Simulation summary

## 2H-tungsten diselenide [P6<sub>3</sub>/mmc], antimony on the selenium site (Sb<sub>Se</sub>)
DD-RSH-CAM results
distance from the Sb atom to its nearest neighbour, W (charge 0): 2.71 Å
displacement of the Sb atom from the lattice site (charge 0): 0.28 Å